Computed values

DFT-PBEsol gives Co$_{\mathrm{Zn}}$ in tetragonal spinel ZnV$_{2}$O$_{4}$ (1 out of 4) (remark: not the ground state) a DOS within ~0.4 eV of E$_{F}$ of 0.782 states/eV per atom, a spin polarisation near the Fermi level of 45.67 %, a net spin magnetic moment per cell of 17.23 μ_B and a largest on-site spin moment of 2.179 μ_B. DFT-HSE06 gives Sc4AuZn3 in P4/mmm a DOS within ~0.4 eV of E$_{F}$ of 0.447 states/eV per atom. DFT-HSE06 predicts that Zn$_{\mathrm{Ga}}$ in La$_{4}$GaSn$_{3}$ in Pmm2, orthorhombic (1 out of 4) has a DOS within ~0.4 eV of E$_{F}$ of 0.675 states/eV per atom. r2SCAN+SOC predicts that CaAg in Pm$\bar{3}$m, cubic has a DOS within ~0.4 eV of E$_{F}$ of 0.646 states/eV per atom. vdW-DF3-opt2 gives neutral He$_{\mathrm{i}}$ in WPt$_{6}$Zn in P4/mmm, tetragonal (32 atoms per supercell) a DOS within ~0.4 eV of E$_{F}$ of 0.553 states/eV per atom. DFT-PBEsol gives Nb$_{\mathrm{Hf}}$ (site 2 of 3) in Hf$_{6}$C$_{5}$ in R$\bar{3}$m, rhombohedral (1 out of 18) a DOS within ~0.4 eV of E$_{F}$ of 0.382 states/eV per atom. SCAN+rVV10 predicts that Ti3TaGe2Si6 in C222 has a DOS within ~0.4 eV of E$_{F}$ of 0.273 states/eV per atom. HSE03 predicts that TiCr$_{2}$Mn in F$\bar{4}$3m, cubic has a DOS within ~0.4 eV of E$_{F}$ of 0.672 states/eV per atom. DFT-HSE06 gives Al$_{\mathrm{Zn}}$ (14-fold site) in Cu$_{4}$Zn$_{8}$Sn in C2/m, monoclinic (1 out of 16) a DOS within ~0.4 eV of E$_{F}$ of 0.254 states/eV per atom. DFT-HSE06 predicts that a neutral Se vacancy (site 1 of 2) in ScSe in P63/mmc (32-atom cell) has a DOS within ~0.4 eV of E$_{F}$ of 0.402 states/eV per atom. HISS gives Cs$_{\mathrm{Ba}}$ in Ba$_{2}$Pd$_{4}$CuSn$_{3}$ in P$\bar{4}$m2, tetragonal (1 out of 8) a DOS within ~0.4 eV of E$_{F}$ of 0.444 states/eV per atom. DFT-HSE06 gives Al$_{\mathrm{Zn}}$ in RhPt$_{2}$Zn$_{4}$ in I4/mmm, tetragonal (12.5% Al-doped) a DOS within ~0.4 eV of E$_{F}$ of 0.225 states/eV per atom. DFT-r2SCAN predicts that neutral Va$_{\mathrm{Mo}}$ (10-fold site) in Mo$_{3}$Si$_{4}$ in I4/mmm, tetragonal (35 atoms per supercell) has a DOS within ~0.4 eV of E$_{F}$ of 0.291 states/eV per atom. MS-B86bl predicts that Zr5ZnSn3 in P63/mcm has a DOS within ~0.4 eV of E$_{F}$ of 0.713 states/eV per atom. TM gives Re$_{\mathrm{Hf}}$ in AlB2-type HfB$_{2}$ (1 out of 8) a DOS within ~0.4 eV of E$_{F}$ of 0.185 states/eV per atom. DFT-r2SCAN gives Ge$_{\mathrm{Al}}$ (site 3 of 3) in CuAl$_{5}$ in P$\bar{3}$m1, trigonal (1 out of 20) a DOS within ~0.4 eV of E$_{F}$ of 0.365 states/eV per atom. HSEsol gives MgAg4Al2 in R-3m a DOS within ~0.4 eV of E$_{F}$ of 0.208 states/eV per atom. r2SCAN+SOC gives neutral Va$_{\mathrm{Ga}}$ (next to 6 Hf and 8 Pd) in HfPd$_{3}$Ga$_{2}$ in P$\bar{3}$m1, trigonal (36 atoms per supercell) a DOS within ~0.4 eV of E$_{F}$ of 0.418 states/eV per atom. DFT-PBEsol gives neutral Va$_{\mathrm{Ca}}$ in CaNiCuSi$_{2}$ in I$\bar{4}$m2, tetragonal (25 atoms per supercell) a DOS within ~0.4 eV of E$_{F}$ of 0.502 states/eV per atom. DFT-r2SCAN gives Sn$_{\mathrm{Sb}}$ in La$_{2}$YSb$_{2}$ in P4/mbm, tetragonal (1 out of 16) a DOS within ~0.4 eV of E$_{F}$ of 0.810 states/eV per atom. DFT-HSE06 predicts that La$_{2}$MnRh$_{4}$Ge$_{3}$ in P$\bar{4}$m2, tetragonal (remark: not the ground state) has a DOS within ~0.4 eV of E$_{F}$ of 0.432 states/eV per atom, a spin polarisation near the Fermi level of -0.51 % and a largest on-site spin moment of 4.265 μ_B. DFT (LDA) predicts that YIn$_{3}$Te$_{4}$ in R$\bar{3}$m, rhombohedral has a DOS within ~0.4 eV of E$_{F}$ of 0.331 states/eV per atom. DFT-r2SCAN gives a neutral Ga vacancy in La4GaSb in C2/c (24-atom cell) a DOS within ~0.4 eV of E$_{F}$ of 1.097 states/eV per atom. DFT-PBEsol predicts that tetragonal CrFePt6 in P4/mmm has a DOS within ~0.4 eV of E$_{F}$ of 1.220 states/eV per atom, a spin polarisation near the Fermi level of 11.45 % and a largest on-site spin moment of 3.242 μ_B.